Calculated properties

m-HfO2, lanthanum replacing hafnium paired with lutetium replacing hafnium, charge -1, spin 1/2, about C1 symmetry, nucleus: Hf with 7 O at 2.01 to 2.32 Å, 2.07 Å from the atom with the most spin; PBEsol on HSE06 geometries (remark: this charge is never the stable one); spin density integrated over the atom's Voronoi cell -0.010 electrons
rutile SnO2 (space group P42/mnm), Cd on Sn's site, charge -1, spin 1/2, about C2h symmetry, nucleus: Sn with 6 O at 2.06 to 2.07 Å, 4.21 Å from the atom with the most spin, mean of 4 alike; PBEsol on HSE06 geometries; spin density integrated over the atom's Voronoi cell 0.000 electrons